Calculated properties

r²SCAN+U run on Tl₂GaNp₃O₁₂ (thallium gallium neptunium oxide) (No. 2) finished: energy above the convex hull = 95 meV atom⁻¹, density ρ = 7.30 g/cm^3
r²SCAN with spin–orbit coupling run on CsTlSiS₃ (No. 2) finished: valence-band spin splitting = 0.00 meV, linear spin-splitting coefficient for holes = 0.00 eV Å, energy separation of the spin-split conduction bands = 0.00 meV, spin-splitting strength α in the conduction band = 0.00 eV Å
r²SCAN+rVV10 run on Ba7In2SbN2 (Cmmm) finished: barium 5d density of states at the Fermi energy per eV per barium atom = 0.26, indium 5s density of states at the Fermi energy per eV per indium atom = 0.005, indium 5p density of states at the Fermi energy per eV per indium atom = 0.72, antimony 5s density of states at the Fermi energy per eV per antimony atom = 0.004, antimony 5p density of states at the Fermi energy per eV per antimony atom = 0.036, nitrogen 2p density of states at the Fermi energy per eV per nitrogen atom = 0.077
r²SCAN+rVV10 run on BiSn4Se5 (I4) finished: bismuth 6s occupation number per atom = 2.0, normalized first moment of the occupied Bi 6s projected density of states about E_F = -11.42 eV, bismuth 6p occupation number per atom = 2.5, normalized first moment of the occupied Bi 6p projected density of states about E_F = -4.08 eV, tin 5s occupation number per atom = 1.9, normalized first moment of the occupied Sn 5s projected density of states about E_F = -6.78 eV
DFT (r2SCAN) run on MgZn₄Al₂ intermetallic (No. 139) finished: resistivity–mean free path product along the worst axis = 10.3 ×10⁻¹⁶ Ω m²
DFT (r2SCAN) run on Ba₂PdPt₄As₃ (barium palladium platinum arsenide) (No. 115) finished: barium 5d density of states at the Fermi energy per eV per barium atom = 0.30, palladium 4d density of states at the Fermi energy per eV per palladium atom = 0.59, platinum 5d density of states at the Fermi energy per eV per platinum atom = 0.45, arsenic 4s density of states at the Fermi energy per eV per arsenic atom = 0.045, arsenic 4p density of states at the Fermi energy per eV per arsenic atom = 0.44
DFT (r2SCAN) run on Ti₃Mn₂ intermetallic (No. 123) finished: titanium 3d occupation number per atom = 3.0, normalized first moment of the occupied Ti 3d projected density of states about E_F = -1.54 eV, manganese 3d occupation number per atom = 5.9, normalized first moment of the occupied Mn 3d projected density of states about E_F = -1.84 eV
r²SCAN+rVV10 run on BaSr2Ni (Cmcm) finished: unscreened free-carrier plasma energy ħω_p = 1.84 eV, lowest bare plasma energy over all polarisations = 1.75 eV, first (lowest) plasmon energy = 6.55 eV, LSPR quality factor −ε′/ε″ (λ = 633 nm) = 0.47, opaque-surface solar absorptance α_sol = 42 %, daylight transmittance of a 10 nm film = 39 %
r²SCAN+rVV10 run on CsMgAuS2 (Cmme) finished: stiffness matrix element C11 = 54.5 GPa, stiffness matrix element C12 = 9.6 GPa, stiffness matrix element C13 = 17.8 GPa, stiffness matrix element C22 = 46.7 GPa, stiffness matrix element C23 = 25.3 GPa, stiffness matrix element C33 = 45.4 GPa
r²SCAN+U run on Cs₃FeO₃ (cesium iron oxide) (No. 14) finished: m_h* (13° from a*) = 29 m0
DFT (r2SCAN) run on ZnIn₁₄Ga intermetallic (No. 65) finished: zinc electric field gradient (V_zz) = 1.30 ×10²¹ V/m², EFG asymmetry parameter η at the Zn site = 0.06, modulus of the zinc nuclear quadrupole coupling e²Qq/h = 3.82 MHz, highest Zn NQR frequency = 1.15 MHz, gallium electric field gradient (V_zz) = 1.39 ×10²¹ V/m², EFG asymmetry parameter η at the Ga site = 0.16
hybrid DFT (HSE06) run on LiVO(PO₄)·2H₂O (No. 64) finished: calculated E_g^dir = 4.11 eV
DFT (r2SCAN) run on Ga₃Sn intermetallic (No. 63) finished: density ρ = 6.63 g/cm^3
DFT (r2SCAN) run on Cs₇Nb(SO₄)₆ (No. 148) finished: modulus of the sulfur nuclear quadrupole coupling e²Qq/h = 10.2 MHz, highest S NQR frequency = 5.12 MHz
DFT (r2SCAN) run on Y₂ZrIr₂ intermetallic (No. 71) finished: resistivity–mean free path product along the worst axis = 26.9 ×10⁻¹⁶ Ω m²
DFT (r2SCAN) run on Sc₃AuAl₃Ge₂ (scandium gold aluminum germanide) (No. 189) finished: modulus of the aluminum nuclear quadrupole coupling e²Qq/h = 2.56 MHz, highest Al NQR frequency = 0.766 MHz, germanium electric field gradient (V_zz) = -7.09 ×10²¹ V/m², EFG asymmetry parameter η at the Ge site = 0.00, modulus of the germanium nuclear quadrupole coupling e²Qq/h = 33.6 MHz, highest Ge NQR frequency = 5.60 MHz